{"compound": "chalcopyrite zinc silicon phosphide", "space_group": "I-42d, tetragonal", "observed": "density 3.35 g/cm³ (298 K, pycnometry), a = 5.399 Å", "method": "GGA-PBEsol", "density [g/cc]": 3.443, "average nearest-neighbor distance [Å]": 2.278, "a-axis lattice constant [Å]": 5.357, "c [Å]": 10.45, "average distance from the Si site to its 4 nearest neighbors [Å]": 2.255}
{"compound": "Mn1 Ni1 Pd1 Pt1", "space_group": "Pmmm, orthorhombic", "method": "LDA", "magnetic moment per atom [μ_B/atom]": 1.11}
{"compound": "zincblende zinc(II) oxide", "observed": "ZnO (wurtzite, P63mc): bulk modulus 139 GPa", "method": "r²SCAN", "K0 [GPa]": 153}
{"compound": "Al1 Ga2 In1 O6", "space_group": "R3, rhombohedral", "system": "R3 configuration, 42% heteroatomic pairs", "method": "GGA-PBE", "volume per atom [Å³ per atom]": 10.4}